Computed values

Crystal & Case & Functional & Remark & Shortest distance from the molecule's Zr to the surface's W [Å] & Shortest distance from the molecule's Cl to the surface's W [Å] & Shortest distance from the molecule's Zr to an inhibitor's N [Å] & Height of the precursor's Zr above the undisturbed layer's top heavy atom [Å] & Net Bader charge of the adsorbed molecule [e] \\
\hline
bare W(110) slab & ZrCl4 adsorbed on a full inhibitor layer of aniline (bound by aniline → C6H6N* + ½ H2; 2.0 per nm²), supercell area of 1.48 nm² & r2SCAN+rVV10 & the reference layer relaxed to a lower form & 3.06 & 2.49 & 1.99 & 0.5 & -0.56 \\